First-principles data

Crystal  Symmetry  Case  Theory  Remark  Result
monoclinic Fe2Zn  C2/m, No. 12  (001) surface plane  RPBE  -  adsorption energy of C by RPBE 4.12 eV; adsorption energy of O by RPBE 0.88 eV; adsorption energy of C less that of O by RPBE 3.25 eV
orthorhombic Sc3SiB6  Cmcm, No. 63  -  r²SCAN  -  bulk modulus 175 GPa
NaSnB3  R-3m  -  r²SCAN  -  volume 15.3 Å³/atom
monoclinic TlCu6Pd25S14  Cm, No. 8  (001) surface plane  r²SCAN  -  adsorption energy of whole H2 in r2SCAN -0.49 eV
orthorhombic Nb3N5  Cmcm, No. 63  -  r²SCAN  -  magnetic moment 0.00 μB/atom
CuZnBeGaS4  P2221  -  r2SCAN+rVV10  -  volume 17.5 Å³/atom
rhombohedral Ca2Zn2As2S  R-3m, No. 166  -  r2SCAN+rVV10  -  bulk modulus 66 GPa
orthorhombic InAsO4  Pnma, No. 62  nonmagnetic calculation  r2SCAN+rVV10  -  computed least direct gap 3.04 eV
orthorhombic Ba3Sr2Sn4O13  Cmcm, No. 63  -  r2SCAN+rVV10  -  formation energy -2.61 eV/atom
α-PbO2-type SnO2  Pbcn, No. 60  neutral O vacancy, under oxygen-rich conditions  r²SCAN  -  formation energy 4.36 eV
LaTa3O9  P63/m  -  r²SCAN  -  formation energy -2.96 eV/atom
rhombohedral Ag24BeSi7O32  R3, No. 146  -  r²SCAN  the magnetic order is undecided  largest atomic moment 0.39 μB; magnetisation 0.13 T; size of the spin polarisation at Fermi level 28 %; lead of parallel spins over the best other order 3 meV per magnetic atom
triclinic Zn4In3GaAs4Te4  P1, No. 1  -  r2SCAN+rVV10  -  binding energy of a hydrogen-like donor 5.4 meV; orbital radius of a hydrogen-like donor 102.7 Å; static permittivity that screens a point charge 13.1
monoclinic Hf3ZrN2  C2/m, No. 12  (112) surface plane  r²SCAN  -  work function 3.91 eV
monoclinic LiV6O7  C2/m, No. 12  -  r²SCAN  -  largest atomic moment 1.97 μB; magnetisation 0.00 T; size of the spin polarisation at Fermi level 0.00 %; lead of parallel spins over the best other order -335 meV per magnetic atom
tetragonal CuInI2  I-42d, No. 122  (310) surface plane  r2SCAN+rVV10  perhaps lowered by a distortion  surface energy 0.18 J/m2
monoclinic TiSnMoO7  P2_1/c, No. 14  (001) surface plane  r2SCAN+rVV10  -  semilocal ionisation energy 8.42 eV; semilocal electron affinity 6.66 eV
tetragonal BaMgCu  P4/nmm, No. 129  -  r²SCAN  -  magnetic moment 0.00 μB/atom
orthorhombic K2CuVSe4  Fddd, No. 70  -  an optimally tuned hybrid (PBE-based)  -  tuned share of exact exchange at short range 26.9 %; spread of the Wannier function that it's tuned on 2.54 Å²
cubic TcSi  Pm-3m, No. 221  (211) surface plane  r²SCAN  -  work function 4.37 eV
monoclinic La3Au8Ga3  C2/m, No. 12  -  r²SCAN  -  density 12.36 g/cm³; energy above competing phases 22 meV/atom; cohesive energy 4.12 eV/atom; states at Fermi level 0.46 per eV per atom
cubic Ti6ZnSb  Pm-3, No. 200  -  r2SCAN+rVV10  the magnetic order is undecided  magnetic moment 0.14 μB/atom
hexagonal Ca2CuSbTe  P6_3/mmc, No. 194  -  r2SCAN+rVV10  -  density 4.92 g/cm³; energy above competing phases 6 meV/atom; cohesive energy 4.01 eV/atom
monoclinic Rb2K2Bi2Si2O7(CO3)2  C2, No. 5  -  r²SCAN  -  computed band gap 3.97 eV
rhombohedral BiMgAsIBr  R3m, No. 160  -  HSE06+D3  -  formation energy -0.78 eV/atom
tetragonal SnTe3  P4/mmm, No. 123  -  r2SCAN+rVV10  -  volume 31.8 Å³/atom
NH4Cd2ClF4  Pmmn  -  r²SCAN  -  density 4.24 g/cm³; energy above competing phases 21 meV/atom; cohesive energy 3.32 eV/atom
tetragonal YSi2  P4_2/mmc, No. 131  -  r²SCAN  -  magnetic moment 0.00 μB/atom
tetragonal Mg2Ti3O2N3  I4/mmm, No. 139  -  r²SCAN  -  magnetic moment 0.00 μB/atom
monoclinic Y2AlCrO6  P2_1/c, No. 14  -  r2SCAN+U  -  shear modulus 114 GPa; Young's modulus 289 GPa
rhombohedral LiZr2Ta2C3O2  R-3m, No. 166  -  r²SCAN  -  volume 11.3 Å³/atom
Ga18Al17Ge2As35  P1  -  HSE  -  computed band gap 1.86 eV